Calculated properties

the RhH(CO)4* + O* → RhH(CO)3* + CO2* step on the (111) surface of Rh was studied in optB88-vdW//rev-vdW-DF2 (remark: the same calculation in rev-vdW-DF2 missed its lab check; a bond is so stretched that an adsorbate may be little more than its pieces; the barrier may be far too high, as the path may not begin at the reactant's lowest pose; only an estimate, as no saddle converged), where its activation energy relative to the separately adsorbed reactants equals 1.32 eV.
Within optB88-vdW//rev-vdW-DF2, the CH3OH* + Cl* → CH3O* + HCl* step on the (111) surface of Ni (remark: the same calculation in rev-vdW-DF2 missed its lab check) is found to have an activation energy relative to the separately adsorbed reactants of 1.22 eV.
the reaction Al(N(CH3)2)* + H* → Al* + HN(CH3)2* on Al-terminated Al3Ta(110) was studied in rev-vdW-DF2 (remark: this method missed its lab check; a lower minimum lies just before the saddle), where its activation energy relative to the separately adsorbed reactants equals 1.00 eV.
Within optB88-vdW//rev-vdW-DF2, the reaction cyclo[CCHCHCHCH]* + O* → cyclo[CCCHCHCH]* + OH* on Mo(110) (remark: the same calculation in rev-vdW-DF2 missed its lab check) is found to have an activation energy relative to the separately adsorbed reactants of 1.26 eV.
Within rev-vdW-DF2, the Langmuir–Hinshelwood reaction of Ir(acac)2 with atomic oxygen to give Ir(CH3C(O)CC(CH3)O)(acac)* and OH* on the Ir(111) facet (acac: acetylacetonate) (remark: this method missed its lab check; the barrier may be too low, as DFT didn't follow the whole path) is found to have an activation energy relative to the separately adsorbed reactants of 1.44 eV.
Within rev-vdW-DF2, the reaction H2O* + O* → 2 OH* on Ru(0001) precovered with 9.8 CO per nm² (1.02 nm² cell) (remark: this method missed its lab check on clean surfaces' barriers) is found to have an activation energy relative to the separately adsorbed reactants of 0.64 eV, a reverse barrier referenced to the products adsorbed separately of 0.51 eV and a transition-state energy relative to that on the clean surface, both referenced to the gas phase of 0.13 eV.
Within r2SCAN+rVV10//rev-vdW-DF2, the reaction CoCl2* + B* → CoCl* + BCl* on Co(0001) (remark: the same calculation in rev-vdW-DF2 missed its lab check; the saddle is only one stage's, and another may be higher; a lower path, on which other bonds change too, may exist; DFT didn't follow the whole path) is found to have an activation energy relative to the separately adsorbed reactants of 0.34 eV.
Within RPBE//rev-vdW-DF2, the reaction Ti(N(CH3)2)2Cl* + Al(CH3)2Cl2* → Ti(N(CH3)2)2(CH3)Cl* + Al(CH3)Cl2* on Al-terminated γ-TiAl(110) (remark: may include the slab's own magnetism; the program warned about an electronic state; close to its periodic image, so may depend on the cell's size; only an estimate, as no saddle converged) is found to have an activation energy relative to the separately adsorbed reactants of 1.83 eV.
the step in which adsorbed Al(CH3)2 and adsorbed RuF5 react to give adsorbed Al(CH3)2F and adsorbed RuF4 on Al-terminated RuAl(100) was studied in RPBE//rev-vdW-DF2 (remark: a lower minimum lies just before the saddle), where its activation energy relative to the separately adsorbed reactants equals 0.40 eV.
Within RPBE//rev-vdW-DF2, the step in which adsorbed Al(CH3)3F and adsorbed TiF3 react to give adsorbed Al(CH3)2F and adsorbed Ti(CH3)F3 on Al-terminated Al3Ti(110) is found to have an activation energy relative to the separately adsorbed reactants of 0.27 eV.
the reaction of adsorbed PtCl2 with adsorbed H to give adsorbed PtCl and HCl on silicon-terminated PtSi(011) (lattice constants b < a < c) was studied in optB88-vdW//rev-vdW-DF2 (remark: the same calculation in rev-vdW-DF2 missed its lab check; the saddle is only one stage's, and another may be higher; DFT didn't follow the whole path), where its activation energy relative to the separately adsorbed reactants equals 1.49 eV.
Within RPBE//rev-vdW-DF2, the reaction Cu(acac)* + H* → Cu* + Hacac* on Al-terminated θ-CuAl2(001) (Hacac: acetylacetone (enol), acac: acetylacetonate) (remark: the surface itself rearranges) is found to have an activation energy relative to the separately adsorbed reactants of 1.33 eV.
the reaction Ta(NH2)F4* + H* → Ta(NH2)F3* + HF* on N-terminated ε-TaN(10-11) was studied in rev-vdW-DF2 (remark: this method missed its lab check; a reactant or product has no intact minimum), where its activation energy relative to the separately adsorbed reactants equals 2.35 eV.
Within r2SCAN+rVV10//rev-vdW-DF2, the NH2* + O* -> NH* + OH* step on the Si-terminated tetragonal WSi2(112) slab (remark: the same calculation in rev-vdW-DF2 missed its lab check; the surface itself rearranges) is found to have an activation energy relative to the separately adsorbed reactants of 1.28 eV.
Within rev-vdW-DF2, Al(C2H5)3* + RhCl3* → Al(C2H5)3Cl* + RhCl2* on RhAl(110) (Al/Rh termination) (remark: this method missed its lab check; only an estimate, as no saddle converged) is found to have an activation energy relative to the separately adsorbed reactants of 0.58 eV.
the conversion of NH3* + Cl* to NH2* + HCl* on the Si termination of C49-TiSi2(021) (cell axes a < c < b) was studied in optB88-vdW//rev-vdW-DF2 (remark: the same calculation in rev-vdW-DF2 missed its lab check), where its activation energy relative to the separately adsorbed reactants equals 1.08 eV.
*Ir(C2H5)(CO)3 + *H → *Ir(CO)3 + *C2H6 on the mixed Al/Ir-terminated IrAl(110) surface was studied in rev-vdW-DF2 (remark: this method missed its lab check), where its activation energy relative to the separately adsorbed reactants equals 1.00 eV.